Mn2FeGa3 [C2/m, monoclinic]
functional: r2SCAN
bulk modulus: 112 GPa

BaSrDyBiO6 [F-43m, cubic]
functional: r2SCAN
volume: 15.7 Å³/atom

Ti4N [C2/m]
functional: r2SCAN
density: 4.71 g/cm³
energy above competing phases: 14 meV/atom
cohesive energy: 5.57 eV/atom
states at Fermi level: 0.48 per eV per atom

Mn6Fe7 [R-3m, rhombohedral]
functional: PBEsol+DMFT at 600 K with a fixed double counting, paramagnetic
paramagnet's gap by DMFT: 0.0 eV
largest instantaneous local moment along one axis by DMFT: 3.74 μB
lasting local moment by DMFT: 3.58 μB